formula  symmetry  method  remark  result
Pb2SbNbO6  Amm2  PBEsol  without LO-TO splitting  ω_max(Γ) 727 cm^-1
Fe2CoNi  P4/mmm  PBEsol  doubtful  lattice parameter c 5.312 Å